First-principles data

crystal; space group; case; method; remark; result
Sr2SCl2; R-3m, rhombohedral; on the lattice of Sr2SBr2; rVV10; -; calculated direct band gap 3.796 eV
MgHg2Zn5Se8; P3m1, trigonal; -; rVV10; doubtful: the gap is so narrow that the bands may be crossed or inverted; calculated E_gap 0.02 eV